Computed values

A Tl-for-Ba substitution in cubic BaSnO₃ (1-in-8 replacement) was studied in r²SCAN (remark: doubtful: it includes the strain energy of another functional's geometry), where its substitution energy equals 6.62 eV. A Ge-for-Si substitution (site 6 of 7) in SnSi₅ (space group Fmm2, No. 42) (1-in-30 replacement) was studied in r²SCAN (remark: doubtful: it includes the strain energy of another functional's geometry), where its substitution energy equals 0.00 eV.